{"compound": "Cu(100)-supported Au5 cluster", "system": "not reacted with the substrate", "method": "RPBE", "remark": "the same calculation in r2SCAN+rVV10 missed its lab check; a larger cell may hold a lower, longer shape", "energy of the heaped or upright form less the flat-lying form [eV]": 0.74}
{"compound": "a 5-atom Pt cluster on Ag(111)", "system": "unreacted with the surface", "method": "RPBE", "remark": "the same calculation in r2SCAN+rVV10 missed its lab check; a larger cell may hold a lower, longer shape; rests on an intact structure that is metastable against reacting with the surface", "energy of the heaped or upright form less the flat-lying form [eV]": 0.78}
{"compound": "Fe6 cluster adsorbed on monolayer MoS₂", "system": "not reacted with the substrate", "method": "r²SCAN+rVV10", "remark": "this method missed its lab check; its magnetic state differs between methods; the flat form isn't level", "energy of the heaped or upright form less the flat-lying form [eV]": -1.33}
{"compound": "W(110)-supported Ni6 cluster", "system": "not reacted with the substrate", "method": "RPBE", "remark": "the same calculation in r2SCAN+rVV10 missed its lab check", "energy of the heaped or upright form less the flat-lying form [eV]": 1.30}
{"compound": "Ru(0001)-supported Ru4 cluster", "system": "not reacted with the substrate", "method": "r²SCAN+rVV10", "remark": "this method missed its lab check; a larger cell may hold a lower, longer shape", "energy of the heaped or upright form less the flat-lying form [eV]": 1.67}
{"compound": "Ta(110)-supported Bi5 cluster", "system": "not reacted with the substrate", "method": "r²SCAN+rVV10", "remark": "this method missed its lab check; a larger cell may hold a lower, longer shape", "energy of the heaped or upright form less the flat-lying form [eV]": 5.32}
{"compound": "a 6-atom In cluster on α-cristobalite SiO2(101) with 4.9 F per nm²", "system": "unreacted with the surface", "method": "rev-vdW-DF2", "remark": "the same calculation in r2SCAN+rVV10 missed its lab check; the flat form isn't level", "energy of the heaped or upright form less the flat-lying form [eV]": -0.27}
{"compound": "Mo3 cluster adsorbed on monolayer WSe₂", "system": "not reacted with the substrate", "method": "r²SCAN+rVV10", "remark": "this method missed its lab check; the flat form isn't level", "energy of the heaped or upright form less the flat-lying form [eV]": -0.16}
{"compound": "W_5 cluster on the clean α-Al₂O₃(0001) surface", "system": "not reacted with the substrate", "method": "DFT-PBEsol", "remark": "the same calculation in r2SCAN+rVV10 missed its lab check; the flat form isn't level", "energy of the heaped or upright form less the flat-lying form [eV]": -0.81}
{"compound": "cluster of 6 Ru atoms on bare CoSi₂(111) ending in Si-Co-Si", "system": "not reacted with the substrate", "method": "r²SCAN+rVV10", "remark": "this method missed its lab check; the flat form isn't level", "energy of the heaped or upright form less the flat-lying form [eV]": 1.35}
{"compound": "Al_3 on θ-TaN(0001) terminated by 1 ML NH at the next N sites", "system": "not reacted with the substrate", "method": "r²SCAN+rVV10", "remark": "this method missed its lab check; the program warned about an electronic state; the slab's magnetism may be an artefact; an idealized termination", "energy of the heaped or upright form less the flat-lying form [eV]": 0.04}
{"compound": "Rh(111)-supported Al5 cluster", "system": "not reacted with the substrate", "method": "r²SCAN+rVV10", "remark": "this method missed its lab check; a larger cell may hold a lower, longer shape; the program warned about an electronic state; the slab's magnetism may be an artefact", "energy of the heaped or upright form less the flat-lying form [eV]": 2.08}
{"compound": "adsorbed indium cluster of 4 atoms on clean monoclinic HfO₂(-111)", "system": "not reacted with the substrate", "method": "HSE06+D3(BJ)//r²SCAN+rVV10", "remark": "the same calculation in r2SCAN+rVV10 missed its lab check", "energy of the heaped or upright form less the flat-lying form [eV]": 0.37}
{"compound": "W_6 supported on non-terminated Si(100) with a p(2×2) buckled-dimer structure", "system": "not reacted with the substrate", "method": "DFT-PBEsol", "remark": "the same calculation in r2SCAN+rVV10 missed its lab check; an atom lies within the surface; rests on an intact structure that is metastable against reacting with the surface; the flat form isn't level", "energy of the heaped or upright form less the flat-lying form [eV]": -1.52}
{"compound": "4-atom W nanocluster on adsorbate-free beta-Mo₂N(001)", "system": "not reacted with the substrate", "method": "r²SCAN+rVV10", "remark": "this method missed its lab check; rests on an intact structure that is metastable against reacting with the surface; the slab's magnetism may be an artefact", "energy of the heaped or upright form less the flat-lying form [eV]": 1.59}
{"compound": "Al(111)-supported Cu4 cluster", "system": "not reacted with the substrate", "method": "DFT-PBEsol", "remark": "the same calculation in r2SCAN+rVV10 missed its lab check", "energy of the heaped or upright form less the flat-lying form [eV]": 0.88}
{"compound": "W_5 on one layer of hexagonal BN (h-BN)", "system": "not reacted with the substrate", "method": "rev-vdW-DF2", "remark": "the same calculation in r2SCAN+rVV10 missed its lab check", "energy of the heaped or upright form less the flat-lying form [eV]": -2.26}
{"compound": "4-atom aluminum nucleus on the clean InP(110) surface", "system": "not reacted with the substrate", "method": "DFT-PBEsol", "remark": "the same calculation in r2SCAN+rVV10 missed its lab check; may include a change of the surface itself; rests on an intact structure that is metastable against reacting with the surface; the heaped form may be barely stable, or a saddle; the flat form isn't level", "energy of the heaped or upright form less the flat-lying form [eV]": 0.94}
{"compound": "a 5-atom Al cluster on bare TiN(100)", "system": "unreacted with the surface", "method": "r²SCAN+rVV10", "remark": "this method missed its lab check; a larger cell may hold a lower, longer shape", "energy of the heaped or upright form less the flat-lying form [eV]": 0.37}
{"compound": "4-atom cobalt nucleus on the clean RuO₂(110) surface", "system": "not reacted with the substrate", "method": "r²SCAN+rVV10", "remark": "this method missed its lab check; the slab's magnetism may be an artefact", "energy of the heaped or upright form less the flat-lying form [eV]": 1.01}
{"compound": "4-atom Pt nanocluster on adsorbate-free beta-Si₃N₄(0001)", "system": "not reacted with the substrate", "method": "rev-vdW-DF2", "remark": "the same calculation in r2SCAN+rVV10 missed its lab check; the surface is metastable, as it has a lower form", "energy of the heaped or upright form less the flat-lying form [eV]": 0.63}
{"compound": "adsorbed Cu2 cluster on the basal plane of monolayer 1T-SnS₂", "system": "not reacted with the substrate", "method": "HSE06+D3(BJ)//r²SCAN+rVV10", "remark": "the same calculation in r2SCAN+rVV10 missed its lab check; a much lower form may have been missed; the flat form isn't level", "energy of the heaped or upright form less the flat-lying form [eV]": 1.93}
{"compound": "supported Ir_5 cluster on a graphene sheet", "system": "not reacted with the substrate", "method": "DFT-PBEsol", "remark": "the same calculation in r2SCAN+rVV10 missed its lab check; the flat form isn't level", "energy of the heaped or upright form less the flat-lying form [eV]": -1.13}
{"compound": "a 5-atom Ir cluster on monolayer MoTe2", "system": "unreacted with the surface", "method": "r²SCAN+rVV10", "remark": "this method missed its lab check; the flat form isn't level", "energy of the heaped or upright form less the flat-lying form [eV]": -1.29}